Simulation summary

When the gas-phase abstraction W((CH3)3CN)2(N(CH3)2)2 + H → W((CH3)3CN)2(CH3NCH2)(N(CH3)2) + H2 is calculated with transition-state theory with Eckart tunneling on PW6B95-D3(BJ)//ωB97X-D3(BJ) (remark: not checked against measurements), the log10 k at 100 °C (high-pressure limit, k in cm³ molecule⁻¹ s⁻¹) is -11.1, the log10 k at 200 °C (high-pressure limit, k in cm³ molecule⁻¹ s⁻¹) is -11.0, the log10 k at 300 °C (high-pressure limit, k in cm³ molecule⁻¹ s⁻¹) is -10.8 and the log10 k at 400 °C (high-pressure limit, k in cm³ molecule⁻¹ s⁻¹) is -10.7. When Ba on Hf's site in 1T-HfS2 in P-3m1 is calculated with r²SCAN+rVV10 with HSE06 band edges (remark: a charge may not be stable; a lower state may be missing), the lower limit of the stable charge states is -2 e. When atomic Si on the FM Ni(111) surface (Si at 2.1 at./nm², strongest binding site) is calculated with BEEF-vdW on rescaled rev-vdW-DF2 geometries (remark: the same calculation in rev-vdW-DF2 missed its lab check on pure metals), the energy of Si(s) → adsorbed Si, negative if exothermic is -0.42 eV. When a Si atom (in C2H7Si; bonded to H and 2 C, and to N of the surface) of reacted SiHMe3 (split into C2H7Si (on N) and CH3 (on Ga)) on bare (10-10) face of GaN (areal coverage of 1.01 per square nanometer) is calculated with r²SCAN on r²SCAN+rVV10 geometries (remark: other products may be lower), the atoms-in-molecules (AIM) charge on Si in the ground state is 2.79 e, the Bader atomic charge q(Si) in the core-hole final state, hole charge counted is 2.01 e and the adsorbate Bader electron gain in the core-hole state (overstates charge transfer) is 0.45. We ran ωB97M-V//ωB97X-D3(BJ) on the gas-phase ion-pair formation e⁻ + Ge(OH)(iPr-amd) → Ge(iPr-amd)⁺ + OH⁻ + e⁻ (iPr-amd: N,N'-diisopropylacetamidinato) (remark: not checked against measurements) and found that its thermodynamic threshold (T = 0 K) is 7.91 eV. We ran r2SCAN meta-GGA on an O atom (bonded to 2 In and 2 Zn; to 2 In and 1 Zn without the defect; 2.88 Å from the defect) at interstitial H (charge -1; as H on metal; nearest metals In at 1.8 Å, Zn at 2.5 Å, Zn at 2.6 Å, Zn at 2.7 Å and Zn at 3.2 Å) in a-In-Zn-O (cation ratio In:Zn = 1:3) (remark: such values missed their lab check; a learned potential made the glass; usually not the lowest form at this charge; the sign means little, as η is near 1) and found that its electric quadrupole coupling constant C_Q of the O-17 nucleus is -1.86 MHz and its asymmetry ηQ of the quadrupole coupling tensor is 0.92. When H3PO4-mediated hydrolytic scission of the Si–O bond in aqueous Si(OH)3-OAl(OH)2(H2O) (a molecular model of aluminum silicate) (3 additional explicit H₂O, etchant at 1 mol L⁻¹, associative reaction path) is calculated with r²SCAN-D4/SMD//B3LYP-D4 (remark: this method missed its lab check; the metal has fewer neighbors than in many solids, so may react far more easily than its film; the metal may hold too few waters; forms with a further bridge, which can be much lower, were left out), the decadic logarithm of the Eyring–Polanyi rate per bond in s⁻¹ at 25 °C with etchant at 1 mol dm⁻³ is -0.9. We ran HSE06 on r²SCAN geometries on an O atom (bonded to 1 In and 3 Zn; 2.73 Å from the defect) at interstitial H (charge -1; as a hydroxyl; nearest metals Zn at 2.7 Å, In at 2.7 Å, Zn at 2.8 Å, Zn at 3.1 Å and Zn at 3.1 Å) in a-In-Zn-O (cation ratio In:Zn = 1:2) (remark: such values missed their lab check; a learned potential made the glass; it may ionize in a larger cell; metals trap two of the electrons, and in HSE06 such forms are almost never as stable as charge +1; includes a lasting rearrangement of the glass) and found that its electric quadrupole coupling constant C_Q of the O-17 nucleus is 3.30 MHz.